## CO₅PuTl (space group P6₃/mmc)
r2SCAN+U results
E_f: -2.2 eV atom⁻¹

## In₅Rh₂Ti₄ (space group P2/m)
DFT (r2SCAN) results
E_f: -0.4 eV atom⁻¹

## Ge₂PtSc₂ (space group C2/m)
DFT (r2SCAN) results
E_f: -1.0 eV atom⁻¹

## InPt₃ (space group I4/mmm)
DFT (r2SCAN) results
E_f: -0.4 eV atom⁻¹

## Co₂PtTi₂ (space group P4/mbm)
DFT (r2SCAN) results
E_f: -0.5 eV atom⁻¹

## Cs₄P₂PdSe₈ (space group P2₁/c)
r2SCAN+rVV10 results
E_f: -0.9 eV atom⁻¹

## IrMn₈Mo₃ (space group P3m1)
DFT (r2SCAN) results
E_f: 0.0 eV atom⁻¹

## CoLa₃Si₂ (space group Pnma)
DFT (r2SCAN) results
E_f: -0.6 eV atom⁻¹